Calculated properties

[HSE06-D3(BJ)//r2SCAN+rVV10] Si(111) whose top-layer Si atoms each carry one H, etch step (*Si)3SiF + HF(g) → (*Si)2SiF2 + *SiH (HF breaking the Si-Si back bond), 1.15 nm² cell (remark: r2SCAN+rVV10 missed its lab check on barriers): activation energy from the adsorbed state = 1.99 eV, transition-state energy vs. reactants at infinite separation = 1.71 eV, reverse barrier = 2.13 eV
[ωB97X-D3(BJ)] oxidative addition (OA) saddle point of the gas-phase reaction Pt(CH3)2 + H2O → PtH(CH3)2(OH), singlet path: imaginary frequency magnitude = 896 cm^-1, sum of Hirshfeld atomic charges Σq over the fragment from reactant 1 = 0.21 e
[ωB97M-V//r2SCAN+rVV10] amorphous SiO2 with 4.1 OH/nm², reaction [C4H7O2]* + Ru(EtCp)2 → EtCp* + [C4H7O2]Ru(EtCp) (Ru(EtCp)2 = bis(ethylcyclopentadienyl)ruthenium) at a full inhibitor layer of butanoic acid (bound by nPrCOOH + OH* → C4H7O2* + H2O; 3.4 per nm²), 1.45 nm² cell (remark: not checked against measurements; one patch of a glass that a learned potential made; the by-product is still bonded; the slab has a lower form): ΔE (separated reactants → intermediate with by-product still attached) = 2.27 eV
[ωB97M-V//r2SCAN+rVV10 with a CCSD(T) cluster correction] (100)-(2×1) Si0.5Ge0.5 with one F on each dimer atom, etch step (*Si)2GeF2 + HF(g) → (*Si)GeF3 + *SiH (HF breaking the Ge-Si back bond; once the site has reacted with 1 F2), at a site where one Ge atom starts bonded to F at 1.72, F at 1.77, Si at 2.39, Si at 2.40 Å, 1.22 nm² cell (remark: not checked against measurements; one random arrangement of the alloy): adsorption energy before reaction (negative if bound) = -0.50 eV, ΔE_rxn (separated reactants → product) = -0.24 eV